Computed values

Calculations on an O atom (bonded to 3 In; 3.85 Å from the defect) at interstitial H (charge +1; as a hydroxyl; nearest metals Zn at 2.4 Å, Zn at 2.5 Å, In at 2.6 Å, Ga at 2.6 Å and Ga at 2.8 Å) in a-InGaZnO (In:Ga:Zn = 4:1:1) with LAK on r²SCAN geometries (remark: such values missed their lab check; a learned potential made the glass) yield a quadrupole coupling C_Q of ¹⁷O of 4.55 MHz.

With PBEsol on rescaled r²SCAN geometries, we obtain for a free-standing 1.16 nm thick (101) film of Al3Hf (space group I4/mmm) (D022 structure, 13 atomic layers, both faces Al-terminated and cut 0.90 Å above the next Al layer, 300 K, current along [1-1-1]) (remark: not checked against measurements; partly reconstructed from the ideal cut) a ballistic conductance per width (Fermi level shifted by -0.2 eV) of 6.85 G₀/nm, a ballistic conductance per width (Fermi level shifted by -0.1 eV) of 6.28 G₀/nm, a ballistic conductance per width (Fermi level shifted by +0.1 eV) of 4.30 G₀/nm and a ballistic conductance per width (Fermi level shifted by +0.2 eV) of 3.75 G₀/nm.

Calculations on an In atom (bonded to 4 O; to 5 O without the defect; 2.31 Å from the defect) at an O vacancy (charge +2; the missing O was bonded to 3 In and 1 Zn; nearest metals Zn at 2.1 Å, In at 2.3 Å, In at 2.4 Å, In at 2.6 Å and Ga at 3.8 Å) in a-InGaZnO (In:Ga:Zn = 3:1:1) with LAK on r²SCAN geometries (remark: such values missed their lab check, which had only other elements; a learned potential made the glass) yield a quadrupole coupling C_Q of ¹¹⁵In of -208 MHz.

Calculations on the bimolecular oxidative-addition reaction between Ru(C₆H₆)(g) and CH₄(g) producing RuH(C₆H₆)(CH₃)(g) with transition-state theory with Eckart tunneling on PW6B95-D3(BJ)//ωB97X-D3(BJ) (ωB97X-V for some structures) (remark: the same calculation in ωB97M-V missed its lab check on rates; spin-contaminated; a lower saddle may exist; needs a change of spin, so may be far slower; a far lower saddle may exist; may be far slower at low pressure; a path in another spin may be far faster) yield a log10 of the rate constant in cm³ molecule⁻¹ s⁻¹ (100 °C, singlet path, high-pressure limit) of -15.8, a log10 of the rate constant in cm³ molecule⁻¹ s⁻¹ (200 °C, singlet path, high-pressure limit) of -15.1, a log10 of the rate constant in cm³ molecule⁻¹ s⁻¹ (300 °C, singlet path, high-pressure limit) of -14.6 and a log10 of the rate constant in cm³ molecule⁻¹ s⁻¹ (400 °C, singlet path, high-pressure limit) of -14.2.

Calculations on the reaction Si-O + H2 → Si-H + H-O of one molecule with one Si-O bond in amorphous Si4O5N2 (at one 1.69 Å bond picked for a low transition state, with the attacked Si bonded to 3 N and 1 O, and the leaving O to 2 Si at an angle of 94° to the bond) with PBE0-D3(BJ) on r²SCAN+rVV10 geometries (remark: the same calculation in r2SCAN+rVV10 missed its lab check on reaction energies; a learned potential made the glass) yield a reaction energy (from the free gas and the empty glass, negative if favourable) of -0.10 eV.

With DD-r²SCAN, we obtain for Pd_Ga in CuAu-type GaInAs₂ (net spin 1 μB at charge 0 and 0 μB at charge -1) a transition level above valence band (0/-1) of 0.44 eV and a transition level below conduction band (0/-1) of 0.22 eV.

Calculations on a C atom (in CO; bonded to O, and to O of the surface) of reacted Cr(CO)6 (split into C4CrO4 (on Ir), CO2 (with O from the slab, with no bond to the surface) and CO (on Ir)) on p(2×2)-O/Ir(111) (0.25 ML, fcc hollow) (coverage 0.98 per nm²) with RPBE ΔSCF on r²SCAN+rVV10 geometries (remark: its lab check passed, but had no case like this; other products may be lower) yield a core-level C 1s binding energy (from the Fermi level, calibrated to one measured line) of 288.71 eV.

With DFT-r2SCAN, we obtain for interstitial Be diffusion in rhombohedral perovskite lanthanum aluminum oxide (path: the lowest for long-range travel, charge +2) (remark: rough, as the host's stress is far from linear; a rival form or path lies close; not checked against measurements) a lowest principal value of the saddle's elastic dipole less the ground state's orientation average (positive if it expands the crystal) of -11.9 eV, a middle principal value of the saddle's elastic dipole less the ground state's orientation average (positive if it expands the crystal) of -0.9 eV and a highest principal value of the saddle's elastic dipole less the ground state's orientation average (positive if it expands the crystal) of 20.4 eV.

With ωB97M-V//ωB97X-D3(BJ), we obtain for the gas-phase dissociative ionization e⁻ + MoOCl(NMe2) → MoOCl + NMe2⁺ (rearranged) + 2 e⁻ (remark: not checked against measurements; a ground state's spin is unsure) a thermochemical threshold energy at 0 K of 9.06 eV.

With DFT-r2SCAN, we obtain for Be on Si's site at the C core of the Lomer edge dislocation in silicon carbide (space group F4̄3m) (Burgers vector 1/2⟨110⟩, line along ⟨110⟩, glide plane (001), core structure: 5/7 ring, one defect per 12.3 Å of line) (remark: the crystal between the cell's cores is strongly sheared) a distance from Be to its nearest atom (at the core, charge 0) of 1.68 Å, a Löwdin charge of Be (at the core, charge 0) of 1.51 e, a distance of its best site from the core's centre (charge 0) of 2.1 Å and an excess Voronoi volume of its best site in the clean core (charge 0) of -6.4 %.

With DFT-HSE06, we obtain for C on O's site near the interface of amorphous Al2O3 on β-Ga2O3(-201) (0.8 Å into the β-Ga2O3 from interface 1) (remark: one site in one model; shallow levels aren't counted; the defect moves or rebonds away from this site; includes a wider rearrangement of the stack) a stable charge with the Fermi level at the VBM of β-Ga2O3 of 6 e and a stable charge with the Fermi level at the CBM of β-Ga2O3 of -1 e.

With transition-state theory with Eckart tunneling on ωB97M-V//ωB97X-D3(BJ), we obtain for the gas-phase protolysis Co(EtCp)2 + HCl → Co(EtCp)Cl + EtCpH (EtCpH: 1-ethylcyclopentadiene) (remark: this method missed its lab check on rates; part of the path wasn't followed, so the barrier may be higher; needs a change of spin, so may be far slower) a log10 of the rate constant in cm³ molecule⁻¹ s⁻¹ (100 °C, quartet path, high-pressure limit) of -20.3, a log10 of the rate constant in cm³ molecule⁻¹ s⁻¹ (200 °C, quartet path, high-pressure limit) of -18.7, a log10 of the rate constant in cm³ molecule⁻¹ s⁻¹ (300 °C, quartet path, high-pressure limit) of -17.6 and a log10 of the rate constant in cm³ molecule⁻¹ s⁻¹ (400 °C, quartet path, high-pressure limit) of -16.8.

With DFT-r2SCAN, we obtain for interstitial F at the perfect screw dislocation in silicon (space group Fd3̄m) (Burgers vector 1/2⟨110⟩, line along ⟨110⟩, core structure: glide set, reconstructed with a double period, one defect per 15.4 Å of line) (remark: this method missed its lab check) a binding energy to the dislocation (positive if they attract, charge +1) of 1.28 eV and a binding energy to the dislocation (positive if they attract, charge -1) of 1.36 eV.

With PBEsol ΔSCF on r²SCAN+rVV10 geometries, we obtain for a Si atom (in CH3Cl2Si; bonded to C and 2 Cl, and to O of the surface) of reacted SiMeCl3 (split into CH3Cl2Si (on O and Zr) and Cl (on Zr)) on bare monoclinic ZrO2(-111) (coverage 0.75 per nm²) (remark: its lab check passed, but had no case like this; other products may be lower) a core-level Si 2p3/2 binding energy (from the vacuum level of the adsorbate-free surface, calibrated to one measured line) of 107.87 eV.

With rev-vdW-DF2, we obtain for IrCl(CO)₃ adsorbed on silicon-terminated IrSi(011) (lattice axes b < a < c) with a precoverage of 7.6 I per nm² (1.57 nm² cell) a net Bader charge on the adsorbate of -0.07 e, a work function change on adsorption of 0.06 eV and a highest harmonic wavenumber of the adsorbate of 2105 cm-1.

With LAK with a full core hole on r²SCAN geometries, we obtain for an O atom (of a hydroxyl; neighbours Ga at 1.88 Å (which has 4 O), In at 2.18 Å (6 O); H at 0.997 Å; 1.0 Å from the defect) at interstitial H (charge +1; as a hydroxyl; nearest metals Ga at 2.3 Å, In at 2.5 Å, In at 2.8 Å, In at 3.1 Å and Zn at 3.2 Å) in amorphous InGaZnO₄ generated with a cooling rate of 3 K/ps (1 eV broadening, energy scale calibrated to ZnO's measured peak) (remark: such values missed their lab check; a learned potential made the glass) an onset of the O K-edge absorption (where the cross-section reaches 0.25 Mb) of 533.41 eV, a centroid of the O K-edge absorption (over 528 to 548 eV) of 539.58 eV, a peak energy of the O K-edge absorption (1st of 3 peaks) of 535.0 eV, a peak energy of the O K-edge absorption (2nd of 3 peaks) of 539.0 eV and a peak energy of the O K-edge absorption (3rd of 3 peaks) of 545.9 eV.